[r2SCAN+rVV10] CoFe (space group No. 227): theoretical E_gap = 0.00 eV [lab value: CoFe (phase not stated): band gap 0 eV (metallic, no gap)]